GeSnO4 (010) (space group Cmmm, No. 65), 6.6 Å film by PBEsol → surface energy per unit area 0.97 J/m2
In2NSb (11-20) (space group R3m, No. 160), 3.9 Å film by PBEsol → surface energy per unit area 0.25 J/m2